According to MACE-MPA-0 (machine-learned potential), Cu2ZnSi2 (C2/m) (-1% biaxial strain in the (001) plane) has an E_strain of 1.207 meV per atom and a direction-averaged in-plane stress σ_ip (positive for tension) of -1.299 GPa.
At the PET-OMat-S (machine-learned potential) level, Al6PtCoRu4 (P4/mmm, #123) (+1% biaxial strain in the (001) plane) shows an E_strain of 2.557 meV per atom and a direction-averaged in-plane stress σ_ip (positive for tension) of 3.041 GPa.
According to PET-OMat-S (machine-learned potential), pyrochlore-type Sc2Si2O7 (+6.75% shear strain between [001] and [110]) has an E_strain of 16.72 meV per atom and a shear stress σ_s of 8.469 GPa.
At the MACE-MPA-0 (machine-learned potential) level, Pt4Cr (P-1, #2) (-2.4% biaxial strain in the (100) plane) shows an E_strain of 17.70 meV per atom and a direction-averaged in-plane stress σ_ip (positive for tension) of -8.082 GPa.
According to r2SCAN, Ag2AuPt (R-3m, #166) (-2.4% uniaxial strain along [0001]) (remark: doubtful) has an E_strain of 4.754 meV per atom.
At the PET-OMat-S (machine-learned potential) level, SnAg3 (P63/mmc, #194) (+1.6% biaxial strain in the (10-10) plane, other dimensions held) shows an E_strain of 4.642 meV per atom and a direction-averaged in-plane stress σ_ip (positive for tension) of 2.247 GPa.
At the MACE-MPA-0+D3(BJ) (machine-learned potential) level, CuV2O6 (P-1) (-1% uniaxial strain along [001]) shows an E_strain of 0.229 meV per atom and a σ (uniaxial, tension positive) of -0.593 GPa.
According to PET-OMAD-S (machine-learned potential), Nb3ScC2P2 (P3m1, #156) (+1% uniaxial strain along [1-100], other dimensions held) has an E_strain of 1.286 meV per atom and a σ (uniaxial, tension positive) of 3.033 GPa.
According to r2SCAN, Bi2Ge2O7 (Fd-3m) (+1.2% uniaxial strain along [001]) has an E_strain of 1.177 meV per atom and a σ (uniaxial, tension positive) of 2.810 GPa.
At the r2SCAN level, ordered ZnGa0.5Al0.5 (C2/m, #12) (+1.2% biaxial strain in the (001) plane) (remark: doubtful) shows an E_strain of 2.073 meV per atom.
At the r2SCAN level, MoMn2N (R3m, #160) (+1% biaxial strain in the (11-20) plane) (remark: doubtful) shows an E_strain of 2.362 meV per atom and a direction-averaged in-plane stress σ_ip (positive for tension) of 3.255 GPa.
According to PET-OMat-S (machine-learned potential), Al3Cu6Eu2Ba (C2/m, #12) (+1.2% biaxial strain in the (010) plane) has an E_strain of 2.043 meV per atom and a direction-averaged in-plane stress σ_ip (positive for tension) of 1.227 GPa.
According to GFN1-xTB (tight binding), rock salt InP (Fm-3m, #225) (+1.6% uniaxial strain along [110]) has an E_strain of 1.210 meV per atom and a σ (uniaxial, tension positive) of 1.228 GPa.
According to PET-OMAD-S (machine-learned potential), δ′-Ti2N (I41/amd, #141) (+0.75% biaxial strain in the (110) plane) has an E_strain of 1.257 meV per atom and a direction-averaged in-plane stress σ_ip (positive for tension) of 2.174 GPa.
At the r2SCAN level, AlIn6P5Sb2 (R3m, #160) (-1.2% biaxial strain in the (0001) plane) shows an E_strain of 3.248 meV per atom and a direction-averaged in-plane stress σ_ip (positive for tension) of -1.578 GPa.
According to SevenNet-l3i5 (machine-learned potential), Pd2LaBaP2 (P-3m1, #164) (-3.6% biaxial strain in the (0001) plane) has an E_strain of 29.64 meV per atom and a direction-averaged in-plane stress σ_ip (positive for tension) of -6.007 GPa.
At the vdW-DF-C09 level, stannite Cu2ZnGeS4 (I-42m) (+3% uniaxial strain along [001]) shows an E_strain of 3.085 meV per atom and a σ (uniaxial, tension positive) of 1.800 GPa.
According to rigid-ion Morse (force field), Sn3TiO8 (Immm, #71) (+1% biaxial strain in the (001) plane) has an E_strain of 3.776 meV per atom and a direction-averaged in-plane stress σ_ip (positive for tension) of 5.080 GPa.
According to PET-OMat-S (machine-learned potential), Sc4PSeS2 (P2/m, #10) (+2% biaxial strain in the (100) plane) has an E_strain of 6.500 meV per atom and a direction-averaged in-plane stress σ_ip (positive for tension) of 2.718 GPa.
At the r2SCAN level, MgCdHg2Se4 (P3m1) (-3% biaxial strain in the (0001) plane, other dimensions held) shows an E_strain of 19.96 meV per atom and a direction-averaged in-plane stress σ_ip (positive for tension) of -3.846 GPa.
At the r2SCAN level, Cu2HgGeSe2Te2 (Amm2) (+2.4% uniaxial strain along [100]) shows an E_strain of 2.609 meV per atom and a σ (uniaxial, tension positive) of 1.405 GPa.
According to PBEsol, Rh3CaGe2 (P6/mmm, #191) (-3% uniaxial strain along [0001], other dimensions held) has an E_strain of 16.54 meV per atom and a σ (uniaxial, tension positive) of -10.85 GPa.
At the PBEsol level, Pd4Zr2HfAs4 (Pm, #6) (+1.5% uniaxial strain along [001]) shows an E_strain of 2.166 meV per atom and a σ (uniaxial, tension positive) of 2.642 GPa.
At the r2SCAN level, BeCd3Te4 (I-42m) (+2.25% shear strain between [100] and [001]) shows an E_strain of 1.231 meV per atom and a shear stress σ_s of 0.554 GPa.
At the EAM (force field) level, MoW2Ta3 (Cmmm, #65) (+1% biaxial strain in the (100) plane, other dimensions held) shows an E_strain of 5.387 meV per atom and a direction-averaged in-plane stress σ_ip (positive for tension) of 5.046 GPa.
According to CHGNet 0.3.0 (machine-learned potential), La4Zn4Al3In (Pm) (-2.25% uniaxial strain along [100]) has an E_strain of 0.720 meV per atom and a σ (uniaxial, tension positive) of -0.421 GPa.
At the PET-OMAD-S+D3(BJ) (machine-learned potential) level, 36H-SiC (P3m1) (+1% biaxial strain in the (0001) plane, other dimensions held) shows an E_strain of 3.744 meV per atom and a direction-averaged in-plane stress σ_ip (positive for tension) of 5.763 GPa.
At the Stillinger-Weber (force field) level, Cd4S3Se (Pm) (+4.5% shear strain between [100] and [001]) shows an E_strain of 6.003 meV per atom and a shear stress σ_s of 1.646 GPa.
At the PET-OMat-S (machine-learned potential) level, Zr4PSe5 (C2/m, #12) (+1.6% biaxial strain in the (001) plane) shows an E_strain of 4.490 meV per atom and a direction-averaged in-plane stress σ_ip (positive for tension) of 1.866 GPa.
According to PET-OMat-S (machine-learned potential), AuTi4C2As (P-6m2, #187) (+4.5% uniaxial strain along [11-20], other dimensions held) has an E_strain of 18.59 meV per atom and a σ (uniaxial, tension positive) of 9.458 GPa.
At the MACE-MPA-0 (machine-learned potential) level, chalcopyrite AlAgSe2 (I-42d, #122) (-0.5% uniaxial strain along [001]) shows an E_strain of 0.047 meV per atom and a σ (uniaxial, tension positive) of -0.120 GPa.
According to r2SCAN, Al2ZnO4 spinel (+0.5% uniaxial strain along [110]) has an E_strain of 0.199 meV per atom and a σ (uniaxial, tension positive) of 1.519 GPa.